According to r²SCAN+rVV10 on rev-vdW-DF2 geometries, an ordered monolayer of the sulfonic acid C10H5F17O3S (R-SO3H → RSO3* + H*, R = 1H,1H,2H,2H-perfluorodecyl, H* on a surface anion) on clean (001) surface of monoclinic WO₃ (remark: this kind of calculation missed its lab check; at one density or more, protons moved, so the layer isn't quite the equation's product) has a molecular surface concentration (1.84 or 3.69, whichever has the lower energy per molecule) of 3.69 molecules/nm².
According to r²SCAN-D4//ωB97X-D3(BJ), gas-phase CH₃CHNCH(CH₃)₂⁺ production via e⁻ + NiPr₂ → CH₃CHNCH(CH₃)₂⁺ + CH₃ + 2e⁻ (parent molecule: diisopropylaminyl radical) (remark: not checked against measurements) has an Eth (thermochemical, 0 K) of 8.95 eV.
According to r²SCAN+rVV10, one Co atom on free-standing graphene with a six-atom hole (one ring) whose 6 rim atoms each carry one F (remark: this method missed its lab check; a lower state that displaces an atom of the sheet isn't counted) has an E_ads at the most favorable site, referenced to the isolated atom, positive for binding of 1.04 eV, an energy change on moving one Co atom from the bulk to its most stable site of 3.85 eV and an energy of the most strongly bound site measured from the adatom state on the pristine sheet of -0.22 eV.
According to B3LYP-D4/C-PCM, the first transition state in the aqueous oxidation of the Si-Si bond of Si(OH)3-SiH3 (a cluster model of silicon) by H2O2 with HCl (3 further explicit waters, etchant at 1 mol/L, its parts already together, multistep oxidation; at this point: Si-O forms) has a Si–Si distance to the leaving group of 2.343 Å, a magnitude of the unstable-mode frequency of 70 cm-1, a bond-forming Si–O distance of 2.268 Å and an angle between the incoming and leaving groups at the reaction center of 84 degrees.
According to r²SCAN+rVV10, the etch step XeF2(g) → F (on 1 Ir) + XeF (on 1 Ir) (XeF2 breaking its Xe-F bond) on adsorbate-free Ir(111) (simulation cell with a 1.02 nm² cross-section parallel to the surface) has a ZPE correction to the reaction energy (separated reactants → product) of 0.00 eV.
At the ωB97X-D3(BJ) level, gaseous NiCl2(thf)⁺ (doublet, in loosely held pieces, cation of: dichloro(tetrahydrofuran)nickel) (remark: DFT may falsely share the charge between the ion's pieces) shows a shortest Ni–Cl distance of 2.151 Å and a Ni–O separation of 4.189 Å.
At the ωB97X-D3(BJ) level, the TS of the SiH₃ + OH abstraction channel in the gas-phase reaction of O atoms with SiH₄ (on the S = 1 surface) (remark: a structure keeps a stray imaginary mode) shows an abs(ν_imag) of 554 cm-1, a length of the additional Si-O bond between the two reactants of 3.00 Å, a Mayer bond order for the additional inter-reactant Si-O bond of 0.13, a net Hirshfeld charge on the first reactant moiety of 0.11 e and a net spin population on the first reactant fragment of 0.37.
At the transition-state theory on r²SCAN+rVV10 level, the etch step (*Si)3SiH + HF(g) → (*Si)3SiF + H2(g) (HF replacing H) on Si(111) with one H on each top Si atom (simulation cell with a 1.15 nm² cross-section parallel to the surface) (remark: this method missed its lab check on barriers) shows a log10 of the rate of passing over the activation barrier in s⁻¹ per available site, gas reactant at 1 Torr, 25 °C of -15.8, a log10 of the rate of passing over the activation barrier in s⁻¹ per available site, gas reactant at 1 Torr, 250 °C of -7.5, a log10 of the rate of passing over the activation barrier in s⁻¹ per available site, gas reactant at 1 Torr, 600 °C of -3.1 and a log10 of the unimolecular rate constant in s⁻¹ at 25 °C, adsorbed state to transition state of -9.0.
At the transition-state theory on r²SCAN+rVV10 level, the reaction O-[C3H9Si]* + RuCp2 → O-Ru(C5H5)* + [C3H9Si]C5H5 (RuCp2 = bis(cyclopentadienyl)ruthenium) at a full inhibitor layer of (dimethylamino)trimethylsilane (bound by SiMe3(NMe2) + H* → SiC3H9* + C2H7N; 0.7 per nm²) on methylated a-SiO₂ (SiOCH model) with 2.8 Si-CH₃ and 1.4 OH per nm² (1.45 nm² surface unit cell, gas-phase pressure of 10 Pa) (remark: not checked against measurements; a higher saddle may lie on the way; from a constrained structure, not a true saddle; one patch of a glass that a learned potential made; the slab may have a lower form; with estimated vibrations) shows a log10 A (s⁻¹), reaction from the adsorbed state, 250 °C of 12.0 and a log k (base 10, k in s⁻¹) for the surface reaction from the adsorbed state at 250 °C of -21.4.
According to r2SCAN, an O atom (bonded to 2 In and 1 Ga; 3.44 Å from the defect) at an O vacancy (charge 0; the missing O was bonded to 2 In and 1 Ga; nearest metals In at 1.7 Å, In at 2.1 Å, Ga at 2.4 Å, Ga at 3.1 Å and Ga at 3.4 Å) in InGaZnO₄ (amorphous, quench rate = 270 K/ps) (remark: not checked against measurements; a learned potential made the glass; the structure isn't a minimum in HSE06; with the core hole its sign may differ) has an initial-state O 1s binding energy relative to the average for oxygen in the defect-free film of 0.07 eV and an initial-state chemical shift of the O 1s XPS binding energy from the same atom's defect-free value of -0.39 eV.
At the HISS level, amorphous indium gallium zinc oxide (In:Ga:Zn = 2:3:1 in atomic ratio) with interstitial oxygen (at a site where it rests at charge 0 as a peroxide ion, with O bonded to Ga at 1.93 Å, In at 2.18 Å, In at 2.41 Å, and O bonded to Ga at 2.04 Å, Ga at 2.25 Å, Fermi level at the conduction band minimum, against ½O2) (remark: a learned potential made the glass; not checked against measurements, and a related check on crystals missed; a single hole may be bound too weakly; one site in one model) shows a defect formation energy E^f[X^q] for q = -1 of -0.17 eV.
At the harmonic transition-state theory on rev-vdW-DF2 level, the reaction chain-C6* → 2 CCC* on Al/Co-terminated CoAl(110) (chain-C6: a chain of bare carbon atoms) (remark: this method missed its lab check on barriers) shows a log10 k_fwd (s⁻¹) at 200 °C of -5.0, a log10 k_fwd (s⁻¹) at 300 °C of -2.1 and a log10 k_fwd (s⁻¹) at 400 °C of 0.0.
According to ωB97M-V//PBE0-D3(BJ), the gas-phase reaction WOBr4 → WOBr3 + Br (remark: not checked against measurements) has a heat of reaction, ΔH, at 298 K of 178.0 kJ mol⁻¹.
According to B3LYP-D4/C-PCM, the first intermediate in the aqueous cleavage of the Ga-O bond of Ga(OH)2(H2O)-OSi(OH)3 (a cluster model of a silicate of Ga) by HCl (3 further explicit waters, etchant at 1 mol/L, its parts already together, a path on which the metal first binds the new group; at this point: with the bond whole and a new group other than water on the metal) has a Ga-O bond distance (bond to the leaving group) of 1.828 Å, a new Ga–Cl bond length of 2.203 Å and an angle subtended at the central atom by the added group and the leaving group of 112 degrees.
At the ωB97X-D3(BJ) level, the gas-phase silyl-transfer TS leading from the reactants TaCl₅ and SiHCl₃ to the products Ta(SiCl₃)Cl₄ and HCl (singlet reaction channel) shows a r(H–Cl) for the bond being formed of 1.41 Å and a MBO of the forming H–Cl bond of 0.59.
At the r²SCAN+rVV10 level, SiH2(NMe2)2 adsorbed on Ru(0001), with a quarter layer of O in hcp hollows (2×2) (molecular adsorption, coverage 0.99 nm⁻²) (remark: not checked against measurements; at best metastable, as a reacted form is lower in r2SCAN+rVV10; a bond of the surface opens) shows a binding energy to the surface (negative if bound) of -2.87 eV.